Calculated properties

- hexagonal Pd2Si: PBEsol electron-phonon resistivity at 300 K 20.1 uOhm cm [measured: resistivity 30 μΩ cm (single crystal, high-purity bulk)]
- tetragonal V5RuSi2 (P-4m2, #115), on the lattice of V5RuGe2: PBEsol electron-phonon resistivity at 300 K 52.4 uOhm cm
- tetragonal LaRu2In2B (P4/mmm, #123): PBEsol electron-phonon resistivity at 300 K 33.6 uOhm cm
- hexagonal ZrAuAl (P63mc, #186), on the lattice of ZrAuGa: r²SCAN (remark: doubtful) electron-phonon resistivity at 300 K 49.0 uOhm cm
- monoclinic TaVW2 (P2/m, #10), on the lattice of TaNbW2: r²SCAN electron-phonon resistivity at 300 K 14.4 uOhm cm
- rhombohedral Ta2VC2 (R-3m, #166): r²SCAN electron-phonon resistivity at 300 K 16.2 uOhm cm
- SrAuZn (Imma), on the lattice of SrRhZn: r²SCAN electron-phonon resistivity at 300 K 18.8 uOhm cm
- hexagonal Ti6Ga2As (P-62m, #189): r²SCAN electron-phonon resistivity at 300 K 48.1 uOhm cm
- tetragonal ScPd2Ag (P4/mmm, #123): PBEsol electron-phonon resistivity at 300 K 13.2 uOhm cm
- Zr2NiAu (P4mm): r²SCAN electron-phonon resistivity at 300 K 21.6 uOhm cm
- monoclinic TaWZr2C4 (P2/m, #10): PBEsol electron-phonon resistivity at 300 K 31.7 uOhm cm
- Ti2TaGeSi5 (C2): PBEsol electron-phonon resistivity at 300 K 13.1 uOhm cm
- cubic Ti3W5 (Im-3m, #229): PBEsol electron-phonon resistivity at 300 K 15.9 uOhm cm
- Sc3B4 (Immm): r²SCAN electron-phonon resistivity at 300 K 34.0 uOhm cm
- rhombohedral CaAgZn2 (R-3m, #166): PBEsol electron-phonon resistivity at 300 K 16.3 uOhm cm
- Ga3AlN2P2 (P3m1), +1.5% uniaxial strain along [11-20], other dimensions held: PBEsol (remark: doubtful) electron-phonon resistivity at 300 K 55.2 uOhm cm
- tetragonal Ti2ZnGe (I4/mmm, #139): PBEsol electron-phonon resistivity at 300 K 22.0 uOhm cm
- trigonal TiHfAu (P-3m1, #164): r²SCAN (remark: doubtful) electron-phonon resistivity at 300 K 114.3 uOhm cm
- monoclinic Ti2Cu3 (C2/m, #12), on the lattice of Ti2Pd3: PBEsol (remark: doubtful) electron-phonon resistivity at 300 K 117.8 uOhm cm [measured: unstrained Ti2Cu3 (amorphous): resistivity 187 μΩ cm (metallic glass)]
- tetragonal RhCu2Ga (P4/mmm, #123): PBEsol electron-phonon resistivity at 300 K 10.5 uOhm cm
- tetragonal W4GeSi7 (P4mm, #99): PBEsol electron-phonon resistivity at 300 K 12.6 uOhm cm
- hexagonal Ti6InGe (P-6m2, #187): PBEsol electron-phonon resistivity at 300 K 108.4 uOhm cm
- cubic Ag7In (Fm-3m, #225): PBEsol electron-phonon resistivity at 300 K 3.9 uOhm cm
- hexagonal Sc3CoAl3Ge2 (P-62m, #189): PBEsol electron-phonon resistivity at 300 K 31.3 uOhm cm
- hexagonal close-packed Rh, at 4 GPa: PBEsol electron-phonon resistivity at 300 K 7.4 uOhm cm [measured: Rh (fcc, Fm-3m) at ambient pressure: resistivity 4.51 μΩ cm (293 K)]
- tetragonal CaCu2SiP (I4mm, #107): r²SCAN electron-phonon resistivity at 300 K 10.8 uOhm cm
- corundum-type Ti2O3 (R-3c): PBEsol (remark: doubtful) electron-phonon resistivity at 300 K 124.3 uOhm cm
- tetragonal TiRu2Al3 (P4/mmm, #123): r²SCAN electron-phonon resistivity at 300 K 24.2 uOhm cm
- L12 PtPd3: PBEsol electron-phonon resistivity at 300 K 9.1 uOhm cm
- trigonal Zr2S (P-3m1, #164): PBEsol electron-phonon resistivity at 300 K 38.9 uOhm cm
- tetragonal SrMgAgSi2 (I-4m2, #119): PBEsol electron-phonon resistivity at 300 K 10.4 uOhm cm
- tetragonal CaRhGeSi2 (I4mm, #107), on the lattice of SrRhGeSi2: PBEsol electron-phonon resistivity at 300 K 37.0 uOhm cm